Simulation summary

Crystal  Symmetry  Case  Method  Remark  Fermi contact term for ⁶⁹Ga [MHz]  Axial hyperfine coupling constant b of ⁶⁹Ga (with A∥ = a + 2b) [MHz]
gallium(III) nitride (GaN)  -  Ni interstitial defect (Ni$_\text{i}$), charge +2, spin 1, about C3v symmetry, nucleus: Ga with 4 N at 1.84 to 2.06 Å and 1 Ni at 2.29 Å, 2.29 Å from the atom with the most spin, mean of 3 alike  DD-PBE0 on HSE06 geometries  the isotropic part lacks core polarization  -18.8  0.63
β-Ga2O3  C2/m  W on Ga's site, charge +2, spin 1/2, on the Ga site with 6 O at a mean 2.00 Å, about Cs symmetry, nucleus: Ga with 6 O at 1.90 to 2.12 Å, 3.14 Å from the atom with the most spin, mean of 2 alike  DD-PBE0 on HSE06 geometries  the isotropic part lacks core polarization  187  3.83
indium gallium zinc oxide (InGaZnO$_4$)  P2/m, #10  Si–Zn complex (SiGa–ZnGa), Ga and Zn ordered in rows, charge +1, spin 1/2, about C1 symmetry, nucleus: Ga with 5 O at 1.85 to 2.14 Å, 1.94 Å from the atom with the most spin  HSE06 hybrid DFT  the isotropic part lacks core polarization  -71.1  -1.02